{"compound": "clean Ge(100) (p(2×2), buckled dimers)", "system": "one impact of a neutral 15 eV Ar atom, launched straight down at a 0 K slab, toward a spot 0.1 Å from the highest Ge atom, on a line 0.10 Å from a top Ge and 1.87 Å from another Ge 1.6 Å below the top, depths counted down from the highest host atom, negative values lying above it", "method": "r2SCAN molecular dynamics", "remark": "one trajectory, not a mean", "total kinetic energy of the slab atoms after 76.1 fs [eV]": 11.29, "total kinetic energy of the slab atoms after 117.1 fs [eV]": 6.71, "total kinetic energy of the slab atoms after 537.1 fs [eV]": 2.50}
{"compound": "fluorinated monoclinic HfO2(-111), with 18.3 F per nm², after 4.6 exchanges per nm² of O for 2 F", "system": "one impact of a neutral 25 eV Ar atom, incident along the normal, on a line that passes 0.85 Å from F 2.1 Å below the top and 1.61 Å from Hf 2.9 Å below the top, slab at 0 K, depths below the host's highest atom, negative above it", "method": "r2SCAN molecular dynamics", "remark": "the total energy wasn't well conserved; one trajectory, not a mean", "total kinetic energy of the slab atoms after 264.6 fs [eV]": 8.45, "total kinetic energy of the slab atoms after 306.6 fs [eV]": 9.52}
{"compound": "Si(100)-(2×1), with one Br on each dimer atom", "system": "one impact of a neutral 25 eV Br atom, incident along the normal, on a line that passes 0.93 Å from Br 2.1 Å above the top and 0.70 Å from Si at the top, slab at 0 K, depths below the host's highest atom, negative above it", "method": "r2SCAN molecular dynamics", "remark": "one trajectory, not a mean", "total kinetic energy of the slab atoms after 45.9 fs [eV]": 12.06, "total kinetic energy of the slab atoms after 58.8 fs [eV]": 14.05, "total kinetic energy of the slab atoms after 124.1 fs [eV]": 12.01, "total kinetic energy of the slab atoms after 268.8 fs [eV]": 7.76, "total kinetic energy of the slab atoms after 367.8 fs [eV]": 7.32, "total kinetic energy of the slab atoms after 535.8 fs [eV]": 7.89}
{"compound": "a-SiO2 bearing 4.1 Si–CH3 groups per nm²", "system": "one impact of a neutral 25 eV Ar atom, incident along the surface normal, on a trajectory passing 1.54 Å from the O atom 3.2 Å below the top and 1.40 Å from the O atom 5.8 Å below the top, substrate at 0 K, depth measured down from the topmost host atom, negative above it", "method": "r2SCAN molecular dynamics", "remark": "the total energy wasn't well conserved; one trajectory, not a mean; a learned potential made the glass", "total kinetic energy of the slab atoms after 465.2 fs [eV]": 3.79, "total kinetic energy of the slab atoms after 505.7 fs [eV]": 3.69}